At the r2SCAN+D3(BJ) level, tetragonal OS₂Y₂ (P4/nmm) shows a formation energy of -2.95 eV per atom.

At the optB88-vdW level, tetragonal CdPt₆Sc (P4/mmm) (remark: doubtful: it includes the strain energy of another functional's geometry) shows a formation energy of -0.64 eV per atom.

According to SevenNet-l3i5 (machine-learned potential), Ta3Cr2 (I4/mmm) has a formation energy of 0.03 eV per atom.

At the GGA-PBEsol level, orthorhombic Cs₂Cu₂Te₄Zr (C222) shows a formation energy of -0.68 eV per atom.